Calculated properties

formula, space group, system, theory, remark, result
trigonal Ga₂Pt₂Rh, "P-3m1, No. 164", "(0001) surface, d_slab = 10.4 Å", PET-OMat-S (machine-learned potential), -, γ_surf 1.2 J/m2
rhombohedral PdPt₂Ca₄, "R-3m, No. 166", -, r²SCAN+SOC, -, formation energy -0.8 eV/atom
trigonal Sn₆PdPt₂, "P-3m1, No. 164", "(10-10) surface, d_slab = 11.8 Å", HSE06, -, DOS within ~0.2 eV of E_F 0.391 states/eV per atom
La3Co, Pnma, "(001) surface, 16.2 Å film", r²SCAN+rVV10, -, WF 2.6 eV
rhombohedral CrInO₂, "R-3m, No. 166", "In-site Hg, 1 out of 7", PBEsol, -, ΔE_sub 0.3 eV
tetragonal ordered Sr₀.₅Ca₀.₅RhGe, "P4mm, No. 99", -, HSE06, -, DOS within ~0.4 eV of E_F 0.418 states/eV per atom; G_VRH 33.04 GPa; modulus of elasticity (Hill average) 78.25 GPa; single-crystal elastic constant C11 146.3 GPa; single-crystal elastic constant C12 48.88 GPa; single-crystal elastic constant C13 30.23 GPa
tetragonal V₈N, "P4₂/mnm, No. 136", "(100) surface, d_slab = 17.2 Å", SOGGA, doubtful: it includes the strain energy of another functional's geometry, γ_surf 3.1 J/m2
trigonal Ti₂ZrTe₆, "P-31m, No. 162", -, rev-vdW-DF2, -, DOS within ~0.2 eV of E_F 0.465 states/eV per atom
trigonal Cu₂YLaO₄, "P-3m1, No. 164", "(11-20) surface, d_slab = 9.2 Å", vdW-DF3-opt2, doubtful: it includes the strain energy of another functional's geometry, γ_surf 0.9 J/m2
ScMnFe2C, P4/mmm, -, PBEsol, doubtful, average volume per atom 11 Å3/atom
orthorhombic Co₂Fe₃Mn, "Cmmm, No. 65", -, r²SCAN, -, net spin moment 2.5 μ_B/atom
tetragonal In₈IrO₈, "I4/mmm, No. 139", "In-site Cd (site 2 of 2), 1 out of 16", HSE06, doubtful: it includes the strain energy of another functional's geometry, ΔE_sub 1.6 eV
tetragonal Pt₄Rh₄Mo, "I4/mmm, No. 139", "(100) surface, d_slab = 4.1 Å", r²SCAN+SOC, -, DOS within ~0.2 eV of E_F 1.568 states/eV per atom
monoclinic Pb₅Sn₃Ca₄Eu₂, "C2, No. 5", -, PBEsol, -, net spin moment 1.0 μ_B/atom
Hf2Ru6C, Fm-3m, -, MACE-MPA-0 (machine-learned potential), -, formation energy -0.4 eV/atom
TiCrAl6, P4/mmm, -, PBEsol, -, DOS within ~0.4 eV of E_F 0.490 states/eV per atom; spin polarization P close to the Fermi level 7.69 %; largest on-site spin moment 1.768 μB
tetragonal PtHfSr, "P4/nmm, No. 129", -, HSE06, -, theoretical energy band gap 0.0 eV
orthorhombic ordered CsK₀.₅Rb₀.₅As₃, "Fmm2, No. 42", -, PBEsol, doubtful: the cell and its end members may not have kept one structure, excess enthalpy over a mechanical mixture of Fmmm CsRbAs₃ and Fmmm CsKAs₃ 1.427 meV atom⁻¹
rhombohedral Ga₃Zn₃Hf, "R-3m, No. 166", "Ga-site Sn, 1 out of 12", r²SCAN, -, ΔE_sub 0.4 eV
cubic Sn₂Ni, "Fm-3m, No. 225", "neutral Sn on the Ni site, supercell of 24 atoms", r²SCAN, doubtful, DOS within ~0.4 eV of E_F 0.447 states/eV per atom
YNi4Sn6, I-42m, "(001) surface, 13.9 Å film", r²SCAN+rVV10, -, DOS within ~0.2 eV of E_F 0.486 states/eV per atom
rhombohedral HgCs₄P₂, "R-3m, No. 166", "(11-20) surface, d_slab = 12.2 Å", vdW-DF3-opt2, doubtful: it includes the strain energy of another functional's geometry, γ_surf 0.3 J/m2
trigonal Ti₂NbSiC₄, "P3m1, No. 156", "(11-20) surface, d_slab = 6.5 Å", HSE06, -, DOS within ~0.2 eV of E_F 0.258 states/eV per atom
TaMo4Si3, C2/c, "neutral Si vacancy (next to 8 Mo and 2 Si), 32-atom cell, from the pure elements", r²SCAN+SOC, doubtful: it includes the strain energy of another functional's geometry, E_f 2.5 eV